Calculated properties

r2SCAN+rVV10 on rev-vdW-DF2 geometries run on bare AlN(10-10) surface, ordered monolayer of the amine C18H39N (R-NH2 → RNH2*, R = octadecyl), coverage 4.32 molecules nm⁻², 2 per surface cell (remark: this kind of calculation missed its lab check; such changes were mostly too negative; protons moved, so the layer isn't quite the equation's product) finished: change in work function after coating, taken as the vacuum-level step with band bending neglected = -0.43 eV
HSE run on rock-salt magnesium oxide, hafnium dopant on a magnesium site (HfMg), +1 charge state with 1 unpaired e⁻ finished: interatomic separation r(Hf-O) for the 2 O atoms closest to Hf = 2.08 Å, force constant k of the Hf–O stretch (2 nearest O atoms) = 7.0 eV/Å², Hf–O distance (3rd to 6th nearest O atoms) = 2.16 Å, spring constant for stretching between hafnium and the 3rd to 6th closest oxygen atoms = 7.1 eV/Å²
HSE06-D3(BJ)//r2SCAN+rVV10 run on bare amorphous Al2O3, etch step (*Br)(*O)(*OH)2AlBr2 → the surface without it + AlBr3(g) (AlBr3 leaving; once the site has reacted with 3 HBr), at the Al that starts bonded to O at 1.86, O at 1.92, O at 1.96, Br at 2.42, Br at 2.60 and Br at 2.65 Å, whose 1.92 Å bond breaks, whose 1.86 Å bond breaks, whose 1.96 Å bond breaks, 1.11 nm² cell (remark: one patch of a glass that a learned potential made) finished: calculated band gap of the thin slab before the reaction step, including surface states = 4.05 eV, highest occupied level of the slab relative to the vacuum level before reaction = -7.74 eV, lowest unoccupied level of the slab relative to the vacuum level before reaction = -3.70 eV, calculated thin-slab band gap including surface states after the reaction step and removal of any gaseous product = 5.29 eV, vacuum-referenced energy of the slab's highest occupied state after reaction and desorption of any volatile product = -7.61 eV, vacuum-referenced energy of the slab's lowest unoccupied state after reaction and desorption of any volatile product = -2.32 eV
r2SCAN-D4//ωB97X-D3(BJ) run on gas-phase dissociative electron attachment e⁻ + TeMe(OSiMe3) → Te(OSiMe3) + CH3⁻ (remark: not checked against measurements) finished: thermochemical threshold at 0 K = 2.17 eV
GGA-PBEsol run on Co at the coincidence interface of Ir(111) with N-terminated WC-type TaN(0001), one solute atom per 1.02 nm², matched at 16:13 surface cells, rotated by 13.9°, TaN strained by 2.7% and 2.7% (remark: the same calculation in r2SCAN missed its lab check; an idealized interface, with no sites tried inside the TaN; the fracture surfaces are metastable) finished: Rice-Wang ΔW_sep per solute, solute retained on the cleaved Ir surface (< 0 embrittling) = -0.96 eV
r²SCAN run on amorphous Ga-Zn oxide (Ga:Zn = 1:2), O atom (bonded to 1 Ga and 3 Zn; 3.94 Å from the defect) at an O vacancy holding one H (charge +1; as H on metal; the missing O was bonded to 1 Ga and 3 Zn; nearest metals Ga at 1.8 Å, Zn at 2.3 Å, Zn at 2.4 Å, Zn at 2.5 Å and Zn at 3.6 Å) (remark: such values missed their lab check; a learned potential made the glass) finished: ¹⁷O quadrupole coupling constant (C_Q) = -2.66 MHz, quadrupole asymmetry parameter η = 0.75
r2SCAN+rVV10 run on β-Si3N4(10-10) with 4.5 NH2 and 4.5 NH per nm², surface N atom (bonded to 2 H, and to O of the adsorbate; donating an H bond to N; 0.3 Å above the adsorbate-free surface's top heavy atom) beside reacted O2 (split into O (on Si) and H2NO (with NH2 from the slab, with no bond to the surface)), coverage 0.76 per nm² (remark: other products may be lower) finished: shortest N-H bond distance = 1.02 Å, largest bond length d(N–H) = 1.06 Å, nitrogen–oxygen bond distance to the adsorbate = 1.24 Å, H···N distance as donor D in D–H···N = 1.77 Å
r2SCAN+rVV10 run on bare GaSb(110) surface, etch step (*Br)(*Sb)GaBr2 → the surface without it + GaBr3(g) (GaBr3 leaving; once the site has reacted with 3 Br2), A = 1.58 nm² per surface cell (remark: not checked against measurements; other bonds change too) finished: reaction energy including product desorption = 0.66 eV
rev-vdW-DF2 run on H2O/Ir(111) with 3.1 acac nm⁻² preadsorbed, 1.61 nm² cell, acac: acetylacetonate (remark: the layer rearranges into a lower form than its reference; the layer has a lower arrangement that the search missed; the search may have missed a lower arrangement of the layer) finished: minimum bond length from adsorbed-species oxygen to surface iridium = 2.23 Å, max. O-H bond length (adsorbate) = 1.00 Å
harmonic transition-state theory on r2SCAN+rVV10//rev-vdW-DF2 run on the reaction Si2H6* → SiH3SiH2* + H* on Si-terminated MnP-type RhSi(011) (axes b < a < c) precovered with 4.4 CH2CHCH2 per nm², 1.58 nm² cell (remark: the same calculation in rev-vdW-DF2 missed its lab check on clean surfaces' barriers; an adsorbed state may be short-lived; the barrier may be too high, as the path starts above the reactants' lowest state; the layer rearranges into a higher form than its reference, and a lower one may exist; the saddle is mainly another motion than the bond's breaking) finished: log10 of the forward rate coefficient in s⁻¹ at 200 °C = -0.3, log10 of the forward rate coefficient in s⁻¹ at 300 °C = 1.5, log10 of the forward rate coefficient in s⁻¹ at 400 °C = 2.8
RPBE on r2SCAN geometries run on clean Ru(10-10) + 13.1 O/nm², recoil ejection of RuO from the surface, RuO kicked as a unit along the outward surface normal, shared ligands included, bound by 8 Ru-Ru, 2 Ru-O and 2 O-Ru bonds, Ru 1.59 Å below the topmost atom, 0.92 nm² supercell, T = 0 K (remark: the same calculation in r2SCAN missed its lab check on differences between elements' cohesive energies) finished: energy cost of removing a neutral RuO group with both fragment and surface held rigid = 7.54 eV
HSE run on monoclinic zirconia, fluorine-fluorine pair (F_i–F_O), charge +1, spin 1/2, on the O site with 3 Zr at a mean 2.09 Å, about C1 symmetry, nucleus: Zr with 6 O at 2.05 to 2.29 Å and 2 F at 2.25 to 2.30 Å, 2.29 Å from the atom with the most spin finished: ⁹¹Zr nuclear quadrupole coupling constant (NQCC) = 33.7 MHz, η = 0.67, spin-up minus spin-down electron count in the atom's Voronoi cell = -0.008 electrons, PAW-sphere s spin population of the atom = -0.001 electrons, d-orbital spin population in the atom's PAW sphere = -0.006 electrons
r²SCAN run on C diffusion along the Σ3 (110) twist grain boundary in bcc Mo (remark: this method missed its lab check) finished: C interstitial migration barrier along [1-12] = 1.89 eV, C interstitial migration barrier along [1-1-1] = 2.05 eV
LAK on r2SCAN geometries run on amorphous In-Ga-Zn-O (In:Ga:Zn = 1:3:2), O atom (bonded to 3 Ga; 3.04 Å from the defect) at an O vacancy (charge +2; the missing O was bonded to 3 Ga; nearest metals Ga at 1.9 Å, Ga at 2.1 Å, Ga at 2.4 Å, Ga at 3.3 Å and Ga at 3.3 Å) (remark: such values missed their lab check; a learned potential made the glass; includes a lasting rearrangement of the glass) finished: ¹⁷O quadrupole coupling constant (C_Q) = 4.48 MHz
HSE run on c-silicon, selenium-platinum pair (SeSi–PtSi), M_tot = 1 μ_B at q = +1, M_tot = 2 μ_B at q = 0 (remark: the spin is unsure; such energies were too low in their lab check) finished: vertical luminescence energy for conduction-band electron capture, initial defect charge +1 = 0.31 eV, vertical excitation energy from the defect level to the CBM, initial charge state 0 = 0.56 eV, vertical optical emission energy, defect to valence band, charge 0 before capture = 0.58 eV, vertical optical ionization energy, hole to the valence band, initial charge state +1 = 0.83 eV
LAK ΔSCF on r2SCAN geometries run on amorphous In-Ga oxide (In:Ga = 3:1), metal atom (of those within 4 Å) whose 1s level changes most at an O vacancy (charge +2) (remark: not checked against measurements; a learned potential made the glass; without the cell's charged background, about 0.2 eV higher per unit of positive charge; some sites aren't minima in HSE06; some sites include a lasting rearrangement of the glass) finished: min. ΔBE(In 3d) (27 In sites, vs. mean In BE of the defect-free film) = -0.22 eV, highest In 3d core-level shift among 27 In sites, relative to the mean In 3d binding energy of the defect-free film = 0.80 eV, In 3d core-level shift (CLS) averaged over the 6 sites with 4 O as bonded neighbours and referenced to the mean In binding energy in the defect-free film = 0.53 eV, In 3d core-level shift (CLS) averaged over the 16 sites with 5 O as bonded neighbours and referenced to the mean In binding energy in the defect-free film = 0.35 eV, In 3d core-level shift (CLS) averaged over the 5 sites with 6 O as bonded neighbours and referenced to the mean In binding energy in the defect-free film = 0.33 eV